Formula & Symmetry & System & Theory & Work function [eV] \\
\hline
Ga$_{2}$Ni$_{2}$LaMg(11$\bar{2}$0) surface & P$\bar{3}$m1 & slab thickness = 4.2 Å & vdW-DF-C09 & 3.43 \\